Simulation summary

crystal & symmetry & system & theory & result \\
\hline
HfTiV2O8 & #3 & - & AM05 & average DOS within approximately ±0.4 eV of the Fermi level 0.394 states/eV per atom; spin polarization P close to the Fermi level 90.42 %; maximum atom-resolved spin moment 0.818 μB \\
Pb3Si3C4Ge2 & #156 & -2% [1-100] uniaxial strain & PBE & average DOS within approximately ±0.4 eV of the Fermi level 0.179 states/eV per atom \\